| formula | case | theory | remark | result |
|---|---|---|---|---|
| clean Ir(111) | O atom (bonded to 3 Ir of the surface) of adsorbed atomic O, 0.98 nm⁻² coverage | PBEsol ΔSCF on r²SCAN+rVV10 geometries | - | oxygen 1s electron binding energy below the Fermi level after calibration against a single experimental peak 530.53 eV |
| surface-hydroxylated (0001) α-Al₂O₃ (areal density of bridging OH = 15.3 nm⁻²) | surface O atom (bonded to Al, and to Mo of the adsorbate; 0.6 Å above the adsorbate-free surface's top heavy atom) beside the adsorbed product of the step O-H* + MoF6 → O-MoF5* + HF, 0.73 nm⁻² coverage | HSE06 ΔSCF on r²SCAN+rVV10 geometries | its lab check passed, but had no case like this; the product may have lower forms; less sure, as electrons probably drifted into a level that the hole pulls down | O 1s core ionization energy (relative to the vacuum level of the surface with no adsorbate, calibrated using one experimental peak) 536.15 eV; oxygen 1s core-electron binding energy shift (ΔCEBE) from the same level in the substrate 1.99 eV |
| bare RuAl(110) | O atom (in OH; bonded to H, and to Al and 2 Ru of the surface; one of 2 alike) of reacted H2O2 (split into 2 × OH (on Al and Ru)), coverage 1.00 per nm² | r²SCAN ΔSCF on r²SCAN+rVV10 geometries | its lab check passed, but had no case like this; other products may be lower | oxygen 1s electron binding energy below the Fermi level after calibration against a single experimental peak 532.29 eV |
| HfO2/SiO2 on Si(001) (model 2) | mean line of the regular O atoms inside the amorphous SiO2 on the channel's lower face in a stack | r²SCAN ΔSCF on HSE06 geometries | one small model of the interface; includes this model's interface dipole | O 1s core-level binding energy referenced to the Si VBM, calibrated against one measured line 532.16 eV |
| clean monoclinic HfO₂(001) surface | O atom (in C2H3O; bonded to C, and to Hf of the surface) of reacted acetic acid (split into C2H3O (on Hf and O) and OH (on Hf)), 0.95 nm⁻² coverage | HSE06 ΔSCF on r²SCAN+rVV10 geometries | its lab check passed, but had no case like this; the surface is metastable, as it has a lower form; other products may be lower | O 1s core ionization energy (relative to the vacuum level of the surface with no adsorbate, calibrated using one experimental peak) 538.13 eV; oxygen 1s core-electron binding energy shift (ΔCEBE) from the same level in the substrate 2.08 eV |
| bare NiAl(110) | O atom (bonded to C, and to Al of the surface; one of 2 alike) of intact adsorbed Mo(CO)6, coverage 1.08 per nm² | r²SCAN ΔSCF on r²SCAN+rVV10 geometries | its lab check passed, but had no case like this; at best metastable, as a reacted form is lower | oxygen 1s electron binding energy below the Fermi level after calibration against a single experimental peak 531.67 eV |
| bare W(110) | O atom (in ClMoO2; bonded to Mo, and to 2 W of the surface) of the adsorbed product of the step MoO2Cl2 → MoO2Cl* + Cl*, coverage 0.88 per nm² | PBEsol ΔSCF on r²SCAN+rVV10 geometries | its lab check passed, but had no case like this; the product may have lower forms | oxygen 1s electron binding energy below the Fermi level after calibration against a single experimental peak 530.86 eV |
| Mo(110) surface with a 1/2 ML (2×1) oxygen overlayer in threefold sites | O atom (bonded to C, and to 2 Mo of the surface) of intact adsorbed RuCpEt(CO)2, 0.89 nm⁻² coverage | RPBE ΔSCF on r²SCAN+rVV10 geometries | its lab check passed, but had no case like this | oxygen 1s electron binding energy below the Fermi level after calibration against a single experimental peak 531.66 eV |
| clean amorphous InGaZnO₄ | surface O atom (bonded to Ga and 2 In; 2.9 Å below the adsorbate-free surface's top heavy atom) beside reacted (3-dimethylaminopropyl)dimethylindium (split into C6H15InN (on O) and CH3 (on In)), 0.86 nm⁻² coverage | r²SCAN ΔSCF on r²SCAN+rVV10 geometries | its lab check passed, but had no case like this; one small patch, and a learned potential made the glass; other products may be lower | O 1s core ionization energy (relative to the vacuum level of the surface with no adsorbate, calibrated using one experimental peak) 535.84 eV; oxygen 1s core-electron binding energy shift (ΔCEBE) from the same level in the substrate -0.20 eV; O 1s initial-state shift vs. the substrate line 0.01 eV; final-state term of ΔEB(O 1s) relative to the substrate peak -0.21 eV |
| W(110)/a-HfO₂/W(110) | O atom (bonded to 4 Hf at 2.18 to 2.25 Å; 4.1 Å into the amorphous HfO2 from the electrode's outer plane) in a stack | r²SCAN ΔSCF | atoms' shifts narrowly missed their lab check; one small model of the interface; the stack has a lower, rebuilt form; the oxide's binding energies are probably too high | O 1s CEBE (zero at EF, scale calibrated to one measured line) 530.92 eV |
| hydroxylated anatase TiO₂(001) surface (4.7 terminal OH/nm²) | surface O atom (bonded to H and Ti, and to Ti of the adsorbate; donating an H bond to O; 0.1 Å below the adsorbate-free surface's top heavy atom) beside the adsorbed product of the step O-H* + Ti(OiPr)4 → O-Ti(OiPr)3* + iPrOH, 0.78 nm⁻² coverage | HSE06 ΔSCF on r²SCAN+rVV10 geometries | its lab check passed, but had no case like this; the real surface's full reconstruction is left out; the product may have lower forms | O 1s core ionization energy (relative to the vacuum level of the surface with no adsorbate, calibrated using one experimental peak) 536.88 eV; oxygen 1s core-electron binding energy shift (ΔCEBE) from the same level in the substrate 1.13 eV |
| bare CoSi2(111), ending in a Si-Co-Si trilayer | O atom (bonded to 2 Si and Co of the surface) of reacted O3 (split into 2 × O (on Si) and O (on Co and Si)), coverage 0.91 per nm² | RPBE ΔSCF on r²SCAN+rVV10 geometries | its lab check passed, but had no case like this; other products may be lower | oxygen 1s electron binding energy below the Fermi level after calibration against a single experimental peak 531.30 eV |